Calculated properties

Task: estimate the PET-OMat-S (machine-learned potential) result for ZrNb2CN2 (Imm2).
Answer: min. optical phonon freq. at Γ (imag. as negative) 124.7 cm^-1

Q: What does GW (G₀W₀@r²SCAN) give for tetragonal TiZr2HfO8 (I-42m) (biaxial ε_∥ = +1%, (001) plane)?
A: The theoretical energy band gap is 5.50 eV.